Simulation summary

Calculations on an O atom (bonded to O, and to Hf of the surface) of intact adsorbed O3 on fluorinated monoclinic HfO2(-111), with 18.3 F per nm² (coverage 0.76 per nm²) with r2SCAN ΔSCF on r2SCAN+rVV10 geometries (remark: not checked against measurements; the surface is metastable, as it has a lower form; less sure, as electrons probably drifted into a level that the hole pulls down) yield a ΔBE(O 1s) vs. O bonded to O in O3(g) of -1.51 eV and a ΔBE_final-state(O 1s) relative to O bonded to O in O3(g) of -3.24 eV.